First-principles data

When a shorted capacitor of wurtzite Ga0.67Sc0.33N (0001) between Ag(111) electrodes (8 cation planes thick, ordered alloy with zigzag chains of the rarer cation, fcc Ag strained to fit the film, abrupt single-domain model) is calculated with LDA on r²SCAN+rVV10 geometries (remark: the same calculation in r2SCAN+rVV10 missed its lab check; includes any change in the interface's bonding), the ferroelectric modulation of the electron barrier height (polarisation away from minus towards the electrode) is 0.72 eV.

We ran DD-PBE0 on HSE06 geometries on the complex formed by Fe substituting for Ga and Li in an interstitial position (Fe(Ga)–Li(i)) in wurtzite gallium(III) nitride (charge 0, spin 2, about Cs symmetry, nucleus: Ga with 4 N at 1.91 to 1.97 Å, 3.19 Å from the atom with the most spin) and found that its ⁶⁹Ga quadrupolar coupling constant CQ is -7.46 MHz and its Voronoi spin population of the atom is 0.007 electrons.

When inward diffusion of N at the Si/Ti-terminated TiSi(210) surface (axes b < c < a, 1.0 N atoms/nm², from its most stable site up to 2.15 Å deep to that 2.15 to 4.3 Å deep) is calculated with rev-vdW-DF2 + harmonic transition-state theory (remark: not checked against measurements), the log10 of the rate coefficient in 1/s at 200 °C is -3.0, the log10 of the rate coefficient in 1/s at 300 °C is -0.2 and the log10 of the rate coefficient in 1/s at 400 °C is 1.8.

We ran HISS on Hf substituting for Ga near the a-HfO2/a-InGaZnO4 interface (within a-InGaZnO4, 1.1 Å beyond interface 1, first shell of 5 O) (remark: one site in one model; shallow levels aren't counted) and found that its Fermi-level-independent charge state in the band gap of amorphous InGaZnO4 is 1 e.

We ran rev-vdW-DF2//r²SCAN+rVV10 on the reaction O-W(NtBu)2(NMe2)* + OH → O-W(NtBu)2(OH)* + NMe2 (ligand's substitution by a radical; following O-H* + W(NtBu)2(NMe2)2 → O-W(NtBu)2(NMe2)* + HNMe2; the grafted W is bonded to one O of the surface) on OH-terminated α-cristobalite SiO2(101), 4.9 single SiOH/nm² (surface supercell of 1.63 nm²) (remark: not checked against measurements) and found that its reaction energy after desorption of the gaseous product, relative to the separated reactants is -1.10 eV, its energy change from the separated reactants to the separated products, at the energetically preferred site found is -1.17 eV, its reaction energy excluding product desorption (separated reactants to adsorbed products) is -1.76 eV and its desorption energy of the gaseous product is 0.67 eV.

We ran HSE06 hybrid DFT on Ta substituting for Al (Ta(Al)) in wurtzite aluminum nitride (charge 0, spin 1, about C3v symmetry, nucleus: N with 3 Al at 1.86 to 1.89 Å and 1 Ta at 2.04 Å, 2.04 Å from the atom with the most spin, mean of 3 alike) and found that its ¹⁴N A-tensor eigenvalue of smallest magnitude is 1.27 MHz, its nitrogen-14 hyperfine interaction tensor eigenvalue with the middle absolute value is -2.54 MHz, its A(¹⁴N) principal value (largest in magnitude) is -2.79 MHz and its core-polarization contribution to the ¹⁴N isotropic hyperfine coupling constant is -0.65 MHz.

We ran RPBE + transition-state theory with a kT/h prefactor on a near-interface Al-O bond (regular, non-defective) in the Al2SiO5/GaN(0001) stack (1.1 Å into the amorphous Al2SiO5 from interface 2, the N face, (000-1), of GaN against Al2SiO5, total charge 0, reaction: Al-O + H2 → Al-H + H-O) (remark: one path at one site in one model; the bonds that change differ from those named; the products have a lower arrangement; not checked against measurements) and found that its log10 of the reverse-reaction rate per second with zero-point vibrational energy correction, 125 °C is 4.2 and its log10 of the reverse-reaction rate per second with zero-point vibrational energy correction, 400 °C is 8.0.

When gaseous ZrH3F is calculated with ωB97X-D3(BJ), the dipole moment μ is 0.60 D.

We ran RPBE//rev-vdW-DF2 on EtCp-covered RuAl(110) with Al/Ru termination (A = 1.01 nm²) (remark: not checked against measurements) and found that its integral formation energy per adsorbate at 1.0 nm⁻², CH4(g)/H2(g) references is 7.65 eV, its integral formation energy per adsorbate at 2.0 nm⁻², CH4(g)/H2(g) references is 7.86 eV, its integral formation energy per adsorbate at 3.0 nm⁻², CH4(g)/H2(g) references is 8.30 eV and its integral formation energy per adsorbate at 3.9 nm⁻², CH4(g)/H2(g) references is 8.72 eV.

When splitting of SiFCH3* into CH3* + SiF* on the mixed silicon/titanium-terminated Ti5Si3(0001) surface is calculated with harmonic transition-state theory on rev-vdW-DF2 (remark: this method missed its lab check on barriers; the program warned about an electronic state), the log₁₀ of the forward rate constant kf (s⁻¹) at 200 °C is -0.8, the log₁₀ of the forward rate constant kf (s⁻¹) at 300 °C is 1.8, the log₁₀ of the forward rate constant kf (s⁻¹) at 400 °C is 3.7 and the log₁₀(k_−1/s⁻¹), reverse step, per site with θ = 1 for each reacting adsorbate, T = 300 °C is -0.6.

We ran r²SCAN with semicore states on an In atom (bonded to 6 O at 2.08 to 2.36 Å) in a-In-Ga-O (cation ratio In:Ga = 1:5) (non-defective cell, melt-quench realization 4) (remark: such values missed their lab check, which had only other elements; a learned potential made the glass) and found that its indium-115 quadrupolar coupling C_Q is -154 MHz.

When the complex formed by Lu substituting for Hf and Lu substituting for Hf (Lu(Hf)–Lu(Hf)) in monoclinic hafnia (charge -1, spin 1/2, about C1 symmetry, nucleus: Lu with 7 O at 2.16 to 2.29 Å, part of the defect, 2.23 Å from the atom with the most spin) is calculated with r²SCAN on HSE06 geometries (remark: this charge is never the stable one), the Voronoi spin population of the atom is 0.008 electrons.

We ran DFT (PBEsol) on the band of the C-O stretch of O bonded to C and two Mo (the lower in wavenumber of 2 such; one mode per cell) at the reacting site after the step W(CO)6 → W(CO)5* + CO* on bare Mo(110) (1.1 nm² cell) (remark: not checked against measurements; the product may have lower forms) and found that its integrated IR absorption intensity per cell, polarised along the surface normal is 0.9 km/mol.

We ran RPBE on rescaled r²SCAN geometries on a suspended (110)-oriented film, 0.85 nm in thickness, of Al1 Os1 (Pm-3m) (4-layer slab) (remark: not checked against measurements) and found that its energy per atom relative to the bulk crystal at 0 K is 0.448 eV/atom and its surface excess energy based on nominal area at 0 K is 2.21 J/m^2.

When Si3Ge (P-4m2) with As on 1.04% of the Si sites (3.8×10²⁰ cm⁻³) (ordered alloy, periodic array of neutral dopants, site beside 2 Si and 2 Ge, at the undoped r2SCAN lattice, site symmetry mm2, no spin-orbit coupling) is calculated with HSE06 on r²SCAN geometries (remark: this method missed its lab check; another form is close in energy, and other methods may prefer it), the rigid-band electron optical effective mass of the undoped host at equal carrier density is 0.422 m0 and the unscreened plasmon energy of the undoped host at matched electron density in the rigid-band approximation (RBA) is 1.11 eV.

When an In atom (neighbours O at 2.02, 2.19, 2.28, 2.30 and 2.64 Å; H at 1.83 Å; nearest metal In at 3.17 Å; 1.83 Å from the defect) at interstitial H (charge -1; as H on metal; nearest metals In at 1.8 Å, In at 2.3 Å, In at 2.4 Å, In at 3.6 Å and In at 3.7 Å) in a-In-Zn-O (cation ratio In:Zn = 5:1) is calculated with HSE06 on r²SCAN geometries (remark: such values missed their lab check, which had only other elements; a learned potential made the glass; usually not the lowest form at this charge; includes a lasting rearrangement of the glass), the indium-115 quadrupolar coupling C_Q is 340 MHz and the EFG asymmetry parameter η is 0.82.

When N substituting for O near the a-HfO2/a-In3GaZn2O8 interface (interface 1, depth 0.5 Å into a-HfO2, CN(Hf) = 2, CN(In) = 1, CN(Zn) = 1) is calculated with TASK (remark: one site in one model; includes a wider rearrangement of the stack; not converged with the cell's size; the same calculation in HSE06 missed its lab check), the effective electron correlation energy, U_eff, of the defect in charge state +4 is 0.11 eV, the effective electron correlation energy, U_eff, of the defect in charge state +3 is -0.97 eV, the effective electron correlation energy, U_eff, of the defect in charge state +2 is 1.12 eV and the effective electron correlation energy, U_eff, of the defect in charge state +1 is -0.31 eV.

When the surface reaction Pt(CH2CHCH2)2_ads → Pt(CH2CHCH2)_ads + CH2CHCH2_ads over Pt(111) is calculated with RPBE//rev-vdW-DF2 (remark: this method puts whole depositions too far uphill), the reaction energy E_rxn, non-interacting separate adsorbates is -0.28 eV.

We ran r²SCAN+rVV10 on r²SCAN geometries on Rh interstitial in a-Na2Si2O5 (average of the lowest-energy sites of the cells) (remark: not checked against measurements; a learned potential made the glass) and found that its (+2/+1) charge transition level above the VBM is 1.76 eV and its (+1/-1) charge transition level above the VBM is 2.89 eV.

When an O atom (bonded to 2 In and 1 Ga; 2.67 Å from the defect) at interstitial H (charge +1; as a hydroxyl; nearest metals In at 2.5 Å, In at 2.7 Å, Ga at 2.7 Å, In at 2.7 Å and In at 2.9 Å) in a-In-Ga-O (cation ratio In:Ga = 2:1) is calculated with r2SCAN meta-GGA (remark: not checked against measurements; a learned potential made the glass; without the cell's charged background, about 0.2 eV higher per unit of positive charge; with the core hole its sign may differ), the initial-state ΔBE(O 1s) vs. the O mean in the defect-free film is -0.05 eV and the initial-state O 1s core-level binding energy shift relative to the same atom in the defect-free structure is 0.21 eV.

We ran r²SCAN+rVV10 on the reaction Si-O + H2 → Si-H + H-O of one molecule with one Si-O bond in amorphous Hf2Si2O5N2 (at one 1.59 Å bond picked as typical, with the attacked Si bonded to 2 O and 2 N, and the leaving O to 1 Si and 1 Hf at an angle of 171° to the bond) (remark: this method missed its lab check on reaction energies; a learned potential made the glass; the search is unsure in glasses with a metal; the attacked bond doesn't fully break) and found that its ΔG of reaction at 25 °C, 1 bar per gas is 1.84 eV, its ΔG of reaction at 400 °C, 1 bar per gas is 2.33 eV and its ΔG of reaction at 900 °C, 1 bar per gas is 2.99 eV.

When dissociation of adsorbed MoO2Cl2 into MoOCl2* and O* on Si-terminated Mo3Si(110) bearing 3.7 N(CH3)2 per nm² (A = 1.35 nm²) is calculated with harmonic transition-state theory on r²SCAN+rVV10//rev-vdW-DF2 (remark: the same calculation in rev-vdW-DF2 missed its lab check on clean surfaces' barriers; the layer rearranges into a higher form than its reference, and a lower one may exist; the search may have missed a lower arrangement of the layer; may be too fast, as any rise to the separated fragments isn't counted), the log₁₀ of the forward rate constant kf (s⁻¹) at 200 °C is 6.2, the log₁₀ of the forward rate constant kf (s⁻¹) at 300 °C is 7.4, the log₁₀ of the forward rate constant kf (s⁻¹) at 400 °C is 8.3 and the base-10 logarithm of the reaction probability per incident gas molecule at 300 °C, if not blocked by the layer is 0.0.

We ran ωB97X-V on the transition state for the gas-phase ligand-exchange reaction WH(O)F3 + AlH3 → WH2(O)F2 + AlH2F (on the singlet potential energy surface) and found that its r_Al–F (forming bond) is 3.39 Å and its Al–F Mayer bond order (forming bond) is 0.00.

We ran harmonic transition-state theory on r²SCAN+rVV10//rev-vdW-DF2 on the reaction Ti(N(CH3)2)2Cl2* → Ti(N(CH3)2)2Cl* + Cl* on Al-terminated γ-TiAl(110) precovered with 3.7 N(CH3)2 per nm² (A = 1.37 nm²) (remark: the same calculation in rev-vdW-DF2 missed its lab check on clean surfaces' barriers; the energy of spin polarization is rev-vdW-DF2's; the program warned about an electronic state; the layer rearranges into a higher form than its reference, and a lower one may exist; the slab's lower magnetic state isn't used; may be too fast, as any rise to the separated fragments isn't counted) and found that its log₁₀ of the forward rate constant kf (s⁻¹) at 200 °C is -4.2, its log₁₀ of the forward rate constant kf (s⁻¹) at 300 °C is -2.0, its log₁₀ of the forward rate constant kf (s⁻¹) at 400 °C is -0.4 and its base-10 logarithm of the reaction probability per incident gas molecule at 300 °C, if not blocked by the layer is -14.6.